{"compound": "CuAu-I ordered InGaAs2", "system": "gallium-on-arsenic antisite, total spin moment of 0 μB in the 0 charge state and 1 μB in the -1 charge state", "method": "DD-r²SCAN", "remark": "such values missed their lab check", "vertical absorption energy for exciting an electron from the defect at charge -1 to the conduction band [eV]": 0.30, "vertical emission energy for recombination of a valence band hole with the defect in charge state -1 [eV]": 0.35}
{"compound": "the reaction CH3NH* → CH3* + NH* on Ru(0001)", "method": "rev-vdW-DF2", "C-N bond length in the transition state (breaking bond) [Å]": 1.90, "magnitude of the TS imaginary frequency with the slab atoms held fixed [cm-1]": 615, "q_ads(TS), net Bader charge [e]": -0.45, "ZPE correction to the forward barrier [eV]": -0.11}
{"compound": "gas-phase ion-pair formation e⁻ + GeCl2(NMe3) → GeCl(NMe3)⁺ + Cl⁻ + e⁻", "method": "PBE0-D3(BJ)//ωB97X-D3(BJ)", "remark": "not checked against measurements", "thermochemical threshold at 0 K [eV]": 6.63}
{"compound": "gaseous TiCpCl3⁺", "system": "doublet, cation of: trichloro(cyclopentadienyl)titanium", "method": "ωB97X-D3(BJ)", "zero-point energy correction [eV]": 2.398}
{"compound": "gas-phase dissociative ionization e⁻ + SnMe2(NH2)2 → SnMe2(NH2)⁺ + NH2 + 2 e⁻", "method": "PBE0-D3(BJ)//ωB97X-D3(BJ)", "remark": "not checked against measurements", "thermochemical threshold at 0 K [eV]": 9.27}
{"compound": "thermally activated (plasma-free) ALD of WSi2 on tetragonal WSi2(112) with Si termination, half-cycles in the order WOCl4, Si3H8", "system": "doses: 10 Pa for 2 s then 100 Pa for 10 s, with 5 s purges", "method": "a mean-field microkinetic model on rev-vdW-DF2 (worse than guessing on published processes)", "remark": "this model missed its lab check; some by-products' volatility is assumed; saturation is unsure, as dense layers rebuild the surface; no growth of WSi2, with solid SiO2 favoured; that may be false, as this functional puts deposition too far uphill; not yet steady", "net Si GPC at 200 °C [atoms/nm²]": 0.00, "net W GPC at 200 °C [atoms/nm²]": 0.013}
{"compound": "4H-SiC", "space_group": "P63mc", "system": "F on C's site next to interstitial F, 4H polytype, charge 0, on the C site with 4 Si at 1.89 Å", "method": "r2SCAN", "Bader charge of Si (mean over 2 atoms 2.2 Å from the defect's centre, the 3rd highest in value of 3 sorts there) [e]": 2.66, "Bader charge of one Si atom 2.2 Å from the defect center (2nd highest of 3 distinct values at that distance) [e]": 2.71, "net Bader charge on a single Si atom 2.2 Å from the defect centre, highest in value among 3 inequivalent sites there [e]": 2.78, "C Bader charge (mean of 2 atoms, 3.0 Å from defect centre) [e]": -2.76, "C Bader charge (mean of 4 atoms, 3.1 Å from defect centre) [e]": -2.77, "q_Bader(Si) for one atom 3.2 Å from the defect center [e]": 2.71}
{"compound": "the aqueous equilibrium [Fe(H2O)6]²⁺ + C3H3N2⁻ ⇌ [Fe(C3H4N2)(OH)(H2O)4]⁺ + H2O", "system": "ligand, in any protonation state: pyrazole", "method": "LC-ωPBE-D3(BJ)/SMD//B3LYP-D4 with no outer waters", "remark": "the same calculation in ωB97M-V/SMD missed its lab check; the method's mean absolute error on like measurements is 8.8 log units", "log10 K_assoc at T = 25 °C": 15.5}
{"compound": "an extra N atom in amorphous Ta4N5", "system": "in one cell, at the highest saddle of the easiest endless path, with nearby atoms Ta 1.87, Ta 1.93, Ta 2.06 Å away, without zero-point energy", "method": "RPBE on rescaled r²SCAN geometries", "remark": "not checked against measurements; an unconverged hop may be higher; exchange with the host's own atoms wasn't searched, and may be easier; for H in metallic glasses such barriers are mostly above the measured ones; a learned potential made the glass", "per-atom activation energy of the permeation coefficient with N2 gas as the reference state [eV]": 2.20}
{"compound": "gas-phase dissociation GaMe(NCO)⁻ → GaMe + NCO⁻", "method": "ωB97M-V//ωB97X-D3(BJ)", "remark": "not checked against measurements", "dissociation energy at 0 K [eV]": 1.29}
{"compound": "β-Si3N4(0001) (θ_F = 6.0 nm⁻², θ_NH = 6.0 nm⁻²)", "system": "ligand transfer F* + HCl → Cl* + HF, which hands Cl to a top Si atom (originally bonded to 3 N and 1 F), 1.50 nm² slab cell", "method": "rev-vdW-DF2//r²SCAN+rVV10", "remark": "r2SCAN+rVV10 missed its lab check on barriers", "E(TS) − E(adsorbed state) [eV]": 2.00, "ETS − E_separated reactants [eV]": 1.78, "reverse activation energy from the adsorbed products [eV]": 1.41, "effective activation energy Ea,eff (largest uphill climb from any state to a later one, desorption included) [eV]": 2.00}
{"compound": "Cu–Os pair (neutral atoms, isolated)", "system": "lowest electronic state found, head-on collision, vs. center-of-mass energy", "method": "scalar-relativistic r²SCAN", "remark": "not checked against measurements", "distance of closest approach r0 at E = 300 eV [Å]": 0.866, "distance of closest approach r0 at E = 1000 eV [Å]": 0.653, "distance of closest approach r0 at E = 3000 eV [Å]": 0.480}